Computed values

## Mn4MoZr [No. 216]
r²SCAN results
mean combined spin moment of each Mn atom and the polarization it induces: 2.72 μB

## C16H15 [No. 2]
HSE results
calculated lowest direct bandgap: 1.42 eV
calculated energy gap including spin-orbit interaction: 1.42 eV

## RuZrSc3 [No. 12]
r²SCAN results
atomic volume: 21.5 Å³/atom

## SrRh2Ga3 [Cmcm]
r²SCAN results
E_f: -0.74 eV per atom

## C10H8N14Zn [No. 2]
r2SCAN+rVV10 shifted to the HSE06 gap results
refractive index extrapolated to infinite wavelength: 1.88
optical permittivity ε_opt: 3.55
real part of the complex refractive index at 589 nm: 1.95
long-wavelength birefringence: 0.533
birefringence at 589 nm: 0.599
Vd: 19

## Ni10ScLa [No. 47]
r²SCAN results
partial DOS of La 5d states at EF per eV and La atom: 0.26
partial DOS of La 4f states at EF per eV and La atom: 0.046
partial DOS of Sc 3d states at EF per eV and Sc atom: 0.29
partial DOS of Ni 3d states at EF per eV and Ni atom: 0.68

## SrPt3ZnB [P6/mmm]
r²SCAN results
partial DOS of Sr 4d states at EF per eV and Sr atom: 0.23
partial DOS of Pt 5d states at EF per eV and Pt atom: 0.18
partial DOS of Zn 3d states at EF per eV and Zn atom: 0.008
partial DOS of B 2p states at EF per eV and B atom: 0.32

## Pt3PdFe4 [No. 47]
r²SCAN results
G-modulus: 83.6 GPa
Young's modulus: 221 GPa
negative ratio of transverse to axial strain: 0.32
density: 13.7 g cm⁻³
bulk modulus −V(∂P/∂V): 207 GPa
universal anisotropy index A^U: 0.89